The (211) surface of Co2MnNb in Fm-3m was studied in r2SCAN meta-GGA, where its WF equals 4.0 eV. Within r2SCAN meta-GGA, the (10-14) surface of LaO2Rb in R-3m is found to have an ionization potential of 3.5 eV.